[DFT-HSE06] wurtzite GaN, F_i–V_Ga center, charge +1, spin 3/2, about C3v symmetry (remark: a state with opposed spins is lower; the ground state is unsure): net unpaired spin on all fluorine atoms combined = 0.07 electrons, net unpaired spin on all gallium atoms combined = -0.02 electrons, net unpaired spin on all nitrogen atoms combined = 2.96 electrons
[r2SCAN on HSE06 geometries] InGaZnO4 (space group P2/m), F_i center, Ga and Zn ordered in rows, charge +2, spin 3/2, about Cs symmetry: net unpaired spin on all fluorine atoms combined = 0.04 electrons, net unpaired spin on all gallium atoms combined = -0.04 electrons, net unpaired spin on all indium atoms combined = -0.01 electrons, net unpaired spin on all oxygen atoms combined = 2.89 electrons, net unpaired spin on all zinc atoms combined = 0.13 electrons
[PBEsol on HSE06 geometries] bixbyite In2O3, F_i–F_i center, charge -1, spin 1/2, about C1 symmetry: net unpaired spin on all fluorine atoms combined = 0.08 electrons, net unpaired spin on all indium atoms combined = -0.01 electrons, net unpaired spin on all oxygen atoms combined = 0.93 electrons